First-principles data

[HSE06+D3] WTeSe (Pnma), no spin: formation enthalpy = -0.35 eV atom⁻¹
[r²SCAN] InNbO3 (P1), no spin: formation enthalpy = -2.31 eV atom⁻¹
[r2SCAN+U] gallium vanadate (GaVO4) (C2221, #20): formation enthalpy = -2.22 eV atom⁻¹
[r²SCAN] Mg3Si2 (R-3c): formation enthalpy = -0.07 eV atom⁻¹
[r²SCAN] SrMg2N2 (P-3m1, #164): formation enthalpy = -0.87 eV atom⁻¹
[r2SCAN+rVV10] W3BS8 (Pmc21, #26): formation enthalpy = -0.77 eV atom⁻¹
[r²SCAN] BiAuO3 (Pbcm, #57): formation enthalpy = -0.76 eV atom⁻¹
[HSE] CrIrTeO6 (P42nm, #102): formation enthalpy = -1.27 eV atom⁻¹
[r2SCAN+U] columbite-type nickel niobate: formation enthalpy = -2.61 eV atom⁻¹
[r²SCAN] Sc7ZrO4 (R3m, #160): formation enthalpy = -2.03 eV atom⁻¹
[HSEsol] InGaO2 (Ima2): formation enthalpy = -1.45 eV atom⁻¹
[r2SCAN+rVV10] AgInSnSe4 (I-4, #82): formation enthalpy = -0.46 eV atom⁻¹